Computed values

Sr3Ni2Ga9 (space group Immm) was studied in a learned potential, on slabs that it relaxed and DFT didn't, where its ⟨γ⟩_Wulff (MLIP-relaxed slabs, not DFT-relaxed) equals 0.98 J/m2, its Wulff area fraction of the main facet family from slabs relaxed with a machine-learning potential but not with DFT equals 18 %, its equilibrium crystal shape (ECS) flatness (slabs relaxed by ML potential, not DFT) equals 1.1, its elongation of the Wulff construction from slabs optimized with a machine learning interatomic potential but not with DFT equals 1.06 and its Wulff shape sphericity (MLIP-relaxed slabs, no DFT relaxation) equals 0.97.
Ba2HfO4 (space group I4/mmm) was studied in a learned potential, on slabs that it relaxed and DFT didn't, where its ⟨γ⟩_Wulff (MLIP-relaxed slabs, not DFT-relaxed) equals 0.99 J/m2, its Wulff area fraction of the main facet family from slabs relaxed with a machine-learning potential but not with DFT equals 43 %, its equilibrium crystal shape (ECS) flatness (slabs relaxed by ML potential, not DFT) equals 1.51, its elongation of the Wulff construction from slabs optimized with a machine learning interatomic potential but not with DFT equals 1 and its Wulff shape sphericity (MLIP-relaxed slabs, no DFT relaxation) equals 0.86.
Na3Fe5O9 (space group C2/c) was studied in a learned potential, on slabs that it relaxed and DFT didn't, where its ⟨γ⟩_Wulff (MLIP-relaxed slabs, not DFT-relaxed) equals 1.02 J/m2, its Wulff area fraction of the main facet family from slabs relaxed with a machine-learning potential but not with DFT equals 24 %, its equilibrium crystal shape (ECS) flatness (slabs relaxed by ML potential, not DFT) equals 1.34, its elongation of the Wulff construction from slabs optimized with a machine learning interatomic potential but not with DFT equals 1.16 and its Wulff shape sphericity (MLIP-relaxed slabs, no DFT relaxation) equals 0.91.
Within a learned potential, on slabs that it relaxed and DFT didn't, Ti2Sn3 (space group Cmce) is found to have a ⟨γ⟩_Wulff (MLIP-relaxed slabs, not DFT-relaxed) of 1.34 J/m2, a Wulff area fraction of the main facet family from slabs relaxed with a machine-learning potential but not with DFT of 22 %, an equilibrium crystal shape (ECS) flatness (slabs relaxed by ML potential, not DFT) of 1.154, an elongation of the Wulff construction from slabs optimized with a machine learning interatomic potential but not with DFT of 1.01 and a Wulff shape sphericity (MLIP-relaxed slabs, no DFT relaxation) of 0.96.